Simulation summary

* a-InGaO (In:Ga = 1:5), O atom (bonded to 3 Ga at 1.81 to 1.89 Å), pristine, quenched model 8: LAK on r²SCAN geometries (remark: such values missed their lab check; a learned potential made the glass) ¹⁷O quadrupolar coupling constant C_Q 4.48 MHz
* a-InGaO (In:Ga = 2:1), O atom (bonded to 4 In at 2.12 to 2.33 Å), pristine, quenched model 8: LAK on r²SCAN geometries (remark: such values missed their lab check; a learned potential made the glass) ¹⁷O quadrupolar coupling constant C_Q 1.70 MHz
* a-GaZnO (Ga:Zn = 1:2), O atom (bonded to 2 Ga and 1 Zn; 2.86 Å from the defect) at an O vacancy (charge 0; the missing O was bonded to 1 Ga and 2 Zn; nearest metals Ga at 1.5 Å, Zn at 1.5 Å, Zn at 1.9 Å, Ga at 3.0 Å and Zn at 3.3 Å): HSE06 on r²SCAN geometries (remark: such values missed their lab check; a learned potential made the glass) ¹⁷O quadrupolar coupling constant C_Q 4.48 MHz
* amorphous In-Ga-Zn-O (In:Ga:Zn = 2:3:1), O atom (bonded to 3 In and 1 Zn at 1.97 to 2.36 Å), pristine, quenched model 6: r²SCAN with semicore states (remark: such values missed their lab check; a learned potential made the glass) ¹⁷O quadrupolar coupling constant C_Q -1.62 MHz